Within r²SCAN, a nanosheet of In₄TeSeS₂ (remark: doubtful) is found to have an E_vac − E_CBM of 4.5 eV.